Simulation summary

CoCu5 (R-3m), neutral Cu-on-Co antisite, 24-atom cell | PBEsol | mean outward shift of the defect site's first shell of neighbours: 0.021 Å | largest shift of a host atom: 0.022 Å
ordered Hf0.5Ti0.5C (No. 166), neutral vacancy on the carbon sublattice, 28 atoms per supercell | LDA | mean outward shift of the defect site's first shell of neighbours: 0.087 Å | largest shift of a host atom: 0.124 Å
2H-plumbous iodide, neutral vacancy on the iodine sublattice, biaxially strained by -3% in the (0001) plane, cell of 27 atoms | rev-vdW-DF2 | mean outward shift of the defect site's first shell of neighbours: -0.214 Å | largest shift of a host atom: 0.273 Å
NaLiNb2O6 (No. 146), neutral lithium-on-sodium antisite defect, 40 atoms per supercell | PBE | mean outward shift of the defect site's first shell of neighbours: -0.080 Å | largest shift of a host atom: 0.125 Å
InGa2Al5N8 (No. 111), neutral gallium-on-aluminum antisite defect (site 2 of 2), 32 atoms per supercell | PBE | mean outward shift of the defect site's first shell of neighbours: 0.054 Å | largest shift of a host atom: 0.054 Å
Ga4PAs2Sb (No. 156), neutral vacancy on the phosphorus sublattice, 32 atoms per supercell | PBE | mean outward shift of the defect site's first shell of neighbours: -0.204 Å | largest shift of a host atom: 0.591 Å
Ba2SrTi3O9 (No. 99), neutral vacancy on the barium sublattice (site 1 of 2), 30 atoms per supercell | PBEsol | mean outward shift of the defect site's first shell of neighbours: 0.021 Å | largest shift of a host atom: 0.103 Å
PtSi4 (No. 125), neutral silicon-on-platinum antisite defect, 40 atoms per supercell | PBE | mean outward shift of the defect site's first shell of neighbours: 0.092 Å | largest shift of a host atom: 0.103 Å